First-principles data

Q: What does DFT (r2SCAN) give for O interstitial in amorphous In-Zn-O (In:Zn = 1:3) (defect with q = -1, O coordination: 2 × Zn (1.99, 2.07 Å) + 1 × In (2.32 Å)) (remark: a learned potential made the glass)?
A: The Bader charge on that O atom is -0.97 e.

Task: estimate the DFT-PBEsol result for polar o-HfO2 with 6.25% of the cations replaced by K and 4.69% of the O sites left vacant as compensation (fully relaxed (zero stress), one Hf30K2O61 SQS realization, single ferroelectric domain, Voigt axes 1 ∥ long lattice vector and 3 ∥ P counted from fluorite) (remark: not checked against measurements; the polar phase is strongly distorted).
Answer: piezoelectric charge coefficient (d33) -2.4 pm/V, piezoelectric charge coefficient (d31) -1.7 pm/V, piezoelectric charge coefficient (d32) -2.5 pm/V, piezoelectric charge coefficient (d15) -1.2 pm/V, piezoelectric charge coefficient (d24) 7.2 pm/V and effective piezoelectric coefficient d33,f of a clamped film along c -3.71 pm/V

Task: estimate the r2SCAN+rVV10 result for the ligand transfer F* + TiCl4 → Cl* + TiFCl3, which hands Cl to the added Zn atom (originally bonded to 5 F) on (110) ZnF2 with one additional ZnF2 unit (in-plane supercell area: 1.65 nm2) (remark: the product has a lower form).
Answer: ZPE(separated products) − ZPE(separated reactants) -0.01 eV

Q: What does r2SCAN on HSE06 geometries give for magnesium substituting for germanium (Mg_Ge) in quartz-type GeO2 (charge -1, spin 1/2, about C2 symmetry, nucleus: O with 1 Ge at 1.74 Å and 1 Mg at 1.96 Å, with the most spin, mean of 2 alike)?
A: The ¹⁷O NQCC is 7.77 MHz and the integrated spin magnetization in the atom's Voronoi volume is 0.464 electrons.

Q: What does PBEsol on r2SCAN geometries give for vacancy-assisted nickel migration in orthorhombic ZrSi2 (No. 63) (Zr-site substitution with a V_Zr partner, c < a < b setting) (remark: not checked against measurements; activation energies built on it missed their lab check)?
A: The diffusion barrier along [100] is 3.90 eV, the upper estimate of the hopping barrier for two-dimensional migration within the (010) plane is 4.10 eV, the upper bound on the migration barrier for three-dimensional diffusion is 5.43 eV and the maximum saddle-point energy of the dopant-moving jumps, with the lowest dopant–vacancy pair as zero is 1.97 eV.

Q: What does hybrid DFT (HSE06) give for the zinc–tin complex (Zn_In–Sn_In) in c-In2O3 (charge +1, spin 1/2, on the In site with 6 O at a mean 2.19 Å and the In site with 6 O at a mean 2.19 Å, about C1 symmetry, nucleus: Sn with 6 O at 2.06 to 2.14 Å, part of the defect, 5.67 Å from the atom with the most spin) (remark: a lower, rearranged state exists; the isotropic part lacks core polarization)?
A: The A(¹¹⁹Sn) principal value (smallest in magnitude) is 1.31 MHz, the A(¹¹⁹Sn) principal value (middle in magnitude) is 1.73 MHz and the largest-magnitude ¹¹⁹Sn A-tensor principal component is 1.79 MHz.

Task: estimate the hybrid DFT (HSE06) result for an interstitial tantalum atom (Ta_i) in corundum (Al2O3) (total magnetic moment 2 μB for q = -1 and 1 μB for q = -2, metastable configuration at q = -1) (remark: one charge is never the lowest (negative U)).
Answer: offset ΔQ of the potential energy curve minima for charge states -1 and -2 1.97 amu^½ Å and max. atomic displacement, -1/-2 0.16 angstrom

Task: estimate the RPBE//rev-vdW-DF2 result for cleavage of SiH3Cl* into SiH2Cl* and H* on CsCl-structured RuSi(110) with Ru/Si termination and 14.4 preadsorbed Si per nm² (periodic surface cell of 0.97 square nanometres) (remark: not checked against measurements; the surface itself rearranges).
Answer: reaction energy at infinite separation of the adsorbed species -0.37 eV